Simulation summary

At the r2SCAN meta-GGA level, TiW₅Re₂ in R3̄m, no. 166 shows a mass per unit volume of 17.90 g/cm^3, a decomposition energy ΔEd (compound minus competing phases) of 38 meV per atom, an atomization energy per atom of 7.61 eV atom⁻¹ and a total DOS at the Fermi energy of 0.41 per eV per atom.
According to r2SCAN meta-GGA, ZrNbO3N in P-1 has a mass per unit volume of 6.04 g/cm^3, a decomposition energy ΔEd (compound minus competing phases) of 36 meV per atom and an atomization energy per atom of 7.07 eV atom⁻¹.
At the r²SCAN+rVV10 level, MgCdZn₂Te₄ in Cm, no. 8 shows a mass per unit volume of 5.18 g/cm^3, a decomposition energy ΔEd (compound minus competing phases) of 22 meV per atom and an atomization energy per atom of 2.68 eV atom⁻¹.
According to r2SCAN meta-GGA, KCuS₂ in P4/mbm, no. 127 has a mass per unit volume of 3.02 g/cm^3, a decomposition energy ΔEd (compound minus competing phases) of 41 meV per atom and an atomization energy per atom of 3.36 eV atom⁻¹.
According to r2SCAN meta-GGA, Cu₃AlTe₄ in Pmn2₁, no. 31 has a mass per unit volume of 5.78 g/cm^3, a decomposition energy ΔEd (compound minus competing phases) of 24 meV per atom, an atomization energy per atom of 3.28 eV atom⁻¹ and a total DOS at the Fermi energy of 0.61 per eV per atom.
According to r²SCAN+rVV10, BeMoN₂ in P6₃mc, no. 186 has a mass per unit volume of 6.31 g/cm^3, a decomposition energy ΔEd (compound minus competing phases) of -80 meV per atom and an atomization energy per atom of 5.84 eV atom⁻¹.
According to r²SCAN+rVV10, K₃TaSeS₃ in R3m, no. 160 has a mass per unit volume of 3.41 g/cm^3, a decomposition energy ΔEd (compound minus competing phases) of 14 meV per atom and an atomization energy per atom of 4.30 eV atom⁻¹.
According to r2SCAN meta-GGA, BaAg₉ in P3̄1m, no. 162 has a mass per unit volume of 8.16 g/cm^3, a decomposition energy ΔEd (compound minus competing phases) of 91 meV per atom, an atomization energy per atom of 2.80 eV atom⁻¹ and a total DOS at the Fermi energy of 0.33 per eV per atom.